Simulation summary

1. *AlFI → *AlF + *I on the Al/Ir-terminated IrAl(110) facet: rev-vdW-DF2 (remark: this method puts whole depositions too far uphill) reaction energy (each species adsorbed separately) -0.49 eV